Simulation summary

| formula | functional | remark | relative energy of the surface-bond-cleaving geometry versus the lowest-lying intact geometry [eV] |
|---|---|---|---|
| Re_3 on the α-cristobalite SiO2(101) surface, surface F concentration 4.9 nm⁻² | r2SCAN+rVV10 | this method missed its lab check; reactions weren't searched for, so a lower one may exist | -2.91 |
| a 4-atom Ta cluster on bare β-Si3N4(0001) | r2SCAN+rVV10 | the surface is metastable, as it has a lower form; this method missed its lab check; reactions weren't searched for, so a lower one may exist | -0.05 |
| a 3-atom Re cluster on monolayer MoTe2 | r2SCAN+rVV10 | this method missed its lab check; reactions weren't searched for, so a lower one may exist | -7.48 |